Computed values

1. non-crystalline In-Ga oxide of metal composition In:Ga = 1:5, O atom (bonded to 3 Ga; 2.67 Å from the defect) at an O vacancy holding one H (charge +1; as H on metal; the missing O was bonded to 3 Ga; nearest metals Ga at 1.5 Å, Ga at 1.9 Å, Ga at 3.4 Å, Ga at 3.6 Å and Ga at 3.6 Å): r2SCAN (remark: not checked against measurements; a learned potential made the glass; includes a lasting rearrangement of the glass; without the cell's charged background, about 0.2 eV higher per unit of positive charge; with the core hole its sign may differ) O 1s binding energy shift without final-state effects, relative to the O average in the defect-free film 0.35 eV, initial-state oxygen 1s core-electron binding energy minus that of the same atom without the defect 0.19 eV
2. non-crystalline In–Ga–Zn oxide with [In]:[Ga]:[Zn] = 1:4:1, Ga atom (neighbours O at 1.82, 1.86 and 1.95 Å; nearest metal Zn at 2.62 Å; 3.17 Å from the defect) with the most spin in its sphere at an O vacancy holding one H (charge 0; as H on metal; the missing O was bonded to 1 In, 1 Ga and 1 Zn; nearest metals Zn at 2.3 Å, Ga at 2.4 Å, In at 2.6 Å, Ga at 2.9 Å and Zn at 3.1 Å): HSE06 on r2SCAN geometries (remark: not checked against measurements; a learned potential made the glass; this method's Ga and In couplings were 30 to 70% too small in two measured radicals; the isotropic part lacks core polarization; this form is never the stable one in HSE06) ⁶⁹Ga isotropic hyperfine coupling constant 2408 MHz, gallium-69 principal hyperfine value of least magnitude 2338 MHz, principal ⁶⁹Ga HFCC (middle in magnitude) 2345 MHz, ⁶⁹Ga hyperfine coupling Azz (largest-magnitude principal value) 2541 MHz
3. α-cristobalite SiO2(101) with 4.9 single silanols per nm², C atom (in C12H31GaN3; bonded to 2 H, N and C; C-N 1.49 Å, C-C 1.51 Å; one of 2 alike) of reacted Ga(NEt2)3 (turned into C12H31GaN3 (with H from the slab, on O)), coverage 0.61 per nm²: r2SCAN ΔSCF on r2SCAN+rVV10 geometries (remark: its lab check passed, but had no case like this; other products may be lower) C 1s binding energy (referenced to the vacuum level of the adsorbate-free surface, calibrated to one measured line) 291.77 eV
4. Ge (germanium), Cr_Ge center, at the measured lattice, charge -1, spin 3/2, about C3v symmetry, nucleus: Cr with 4 Ge at 2.45 to 2.46 Å, part of the defect and with the most spin: HSE06 (remark: transition-metal guests' couplings missed their lab check; may be spin-contaminated; sensitive to the k-mesh; the orbital term is left out, and may be large) smallest-magnitude principal HFCC Aii(⁵³Cr) 3.42 MHz, intermediate-magnitude principal HFCC Aii(⁵³Cr) 14.5 MHz, largest-magnitude principal HFCC Aii(⁵³Cr) 14.5 MHz, core contribution to the hyperfine constant A_iso(⁵³Cr) 66.2 MHz
5. pristine Ir(111), surface Ir atom (bonded to 9 Ir, and to Mg of the adsorbate; level with the adsorbate-free surface's top heavy atom; one of 3 alike) beside reacted MgCp2 (split into C5H5Mg (on Ir) and C5H5 (on Ir)), coverage 0.98 per nm²: PBEsol ΔSCF on r2SCAN+rVV10 geometries (remark: its lab check passed, but had no case like this; other products may be lower) Ir 4f7/2 binding energy (referenced to the Fermi level, calibrated to one measured line) 60.32 eV, binding energy offset of the iridium 4f7/2 photoemission peak from the substrate's own peak -0.49 eV
6. ferroelectric orthorhombic (Pca2_1) ZrO2 with 1.56% uncompensated oxygen vacancies (per O site), clamped to the polar phase's (111) plane at -2% biaxial strain, in its own lowest orientation, Zr32O63 cell: r2SCAN+rVV10 ECN of Zr 6.7, mean bond length of zirconium atoms 2.131 Å, ECN of O 3.4, mean bond length of oxygen atoms 2.130 Å
7. InGaZnO4 (P2/m), Sn on Ga's site next to Zn on Ga's site, Ga and Zn ordered in rows, charge +1, spin 1/2, about C1 symmetry: DD-PBE0 on HSE06 geometries sum of Ga atomic spin populations -0.01 electrons, sum of In atomic spin populations 0.00 electrons, sum of O atomic spin populations 1.00 electrons, sum of Sn atomic spin populations 0.00 electrons, sum of Zn atomic spin populations 0.01 electrons
8. H3O⁺-mediated Mo–O bond hydrolysis in MoO2(OH)–OMoO2OH (MoO3 cluster model) in aqueous solution, 3 further explicit waters, etchant at 1 mol/L, hydrolysis: ωB97M-V/SMD//B3LYP-D4 (remark: this method missed its lab check; includes the metal's uptake of water; the metal may hold too few waters; forms with a further bridge, which can be much lower, were left out) Gibbs free energy of association of the separated reactants into the reactant complex at 25 °C 16.8 kJ/mol, Gibbs free energy of activation for Mo–O bond cleavage at 25 °C relative to the separated reactants 48.1 kJ/mol, free energy of the product complex with respect to the isolated reactants at 25 °C 42.2 kJ/mol
9. non-crystalline In-Ga oxide of metal composition In:Ga = 2:1, O atom (neighbours In at 2.08 Å (which has 5 O), In at 2.15 Å (5 O), In at 2.15 Å (5 O), In at 2.42 Å (6 O)), defect-free, quenched sample 1, 1 eV broadening, energy scale calibrated to ZnO's measured peak: r2SCAN with a full core hole (remark: such values missed their lab check; a learned potential made the glass) X-ray absorption onset E_onset at the O K edge (0.25 Mb criterion) 531.75 eV, center of mass of the O K-edge XAS spectrum between 528 and 548 eV 538.28 eV, position of the 1st of 3 absorption peaks at the O K edge 533.5 eV, energy of the 2nd of 3 peaks in the O K-edge XANES 538.6 eV, hν at O K-edge XAS peak 3 of 3 544.6 eV
10. W substituting for Ni at the Σ9 (221)[1-10] symmetric tilt grain boundary in CsCl-type NiAl, 4.06 solute atoms per nm²: PBEsol + Landauer transport (remark: the same calculation in r2SCAN missed its lab check on pure metals' clean boundaries; a lower structure may exist; may not be converged) solute contribution to the specific grain boundary resistance 0.24 fΩ m², area-normalized resistance 1.31 fΩ m², average probability of electron reflection 58.1 %, G/A (Landauer) 0.4453 ×10¹⁵ S/m²
11. TiI4 adsorbed on Al-terminated γ-TiAl(110) precovered with 3.7 CH3CH(CH2)CH3 per nm², 1.37 nm² cell: optB88-vdW//rev-vdW-DF2 (remark: the same calculation in rev-vdW-DF2 missed its lab check on clean surfaces; the surface itself rearranges; an adsorbed state may be short-lived; may include a further rebuilding of the surface; it binds differently on the clean surface) shift in adsorption energy vs. the clean surface (positive if weaker) 0.14 eV
12. hydroxylated (-111) surface of monoclinic ZrO2, with 4.5 bridging OH per square nanometre, ordered monolayer of the silanetriol C12H28O3Si (O-H* + R-Si(OH)3 → O-Si(OH)2R* + H2O, R = dodecyl): optB88-vdW on rev-vdW-DF2 geometries (remark: not checked against measurements; the silanes aren't cross-linked; a small difference, which magnifies errors; at one density or more, includes a rearrangement of the surface; at one density or more, protons moved, so the layer isn't quite the equation's product) reaction energy ΔEr per molecule inserted into the monolayer (from 2.25 to 4.51 molecules/nm², negative if downhill) -2.0 eV
13. SiH2I adsorbed on Si-terminated CoSi2(111) precovered with 3.6 CO per nm², 1.12 nm² cell: r2SCAN+rVV10//rev-vdW-DF2 (remark: the same calculation in rev-vdW-DF2 missed its lab check on clean surfaces) formation energy taking SiH4(g), HI(g) and H2(g) as reference states -1.64 eV, shift in adsorption energy vs. the clean surface (positive if weaker) 0.31 eV
14. Pmc21 MgZnO2 doped with 1.3×10^21 cm^-3 Ge on Zn sites (6.25% substitution), ordered alloy, periodic array of neutral dopants, at the undoped r2SCAN lattice, site symmetry m: r2SCAN (remark: not checked against measurements; another form is close in energy, and other methods may prefer it) εa, dopant-induced strain along a with the cell relaxed -0.041 %, relative change in the b lattice constant if the cell were allowed to relax -0.028 %, (c − c₀)/c₀ expected on cell optimisation 0.737 %, linear lattice strain per unit dopant concentration 1.68 Å3, calculated bandgap variation arising from impurity-induced lattice strain alone -0.031 eV
15. non-crystalline Ga-Zn oxide of metal composition Ga:Zn = 2:1, O atom (bonded to 2 Ga and 1 Zn at 1.83 to 1.97 Å), defect-free, quenched sample 7: r2SCAN with semicore states (remark: such values missed their lab check; a learned potential made the glass) ¹⁷O quadrupolar coupling constant C_Q 5.38 MHz
16. 4H-silicon carbide, (Mg_Si + P_C) complex, 4H polytype, charge +2, spin 3/2, on the quasi-cubic site of C and the quasi-cubic site of Si, about C3v symmetry, nucleus: Mg with 4 C at 2.09 to 2.36 Å and 1 P at 2.39 Å, part of the defect, 2.09 Å from the atom with the most spin: PBEsol on HSE06 geometries CQ(²⁵Mg) 6.12 MHz, Voronoi atomic spin population ρ 0.110 electrons